DFT results

crystal & space group & functional & result \\
\hline
ordered Mg0.5Zn0.5GeAs2 & I-4 & DFT-LDA & hole effective mass (harmonic mean over directions) 0.074 m₀; Hill-averaged shear modulus G_H 32.11 GPa; polycrystalline Young's modulus (Hill) 82.99 GPa; largest normal-mode wavenumber at the simulation cell's Brillouin-zone center 314.2 cm^-1; Voigt-Reuss-Hill Poisson ratio ν_VRH 0.292; longitudinal sound speed in the polycrystalline material 4.768 km/s \\
ordered SnPtS3.5Te0.5 & Cm & DFT (PBEsol) & hole effective mass (harmonic mean over directions) 0.349 m₀; Hill-averaged shear modulus G_H 26.37 GPa; polycrystalline Young's modulus (Hill) 65.68 GPa; Voigt-Reuss-Hill Poisson ratio ν_VRH 0.245; longitudinal sound speed in the polycrystalline material 3.628 km/s \\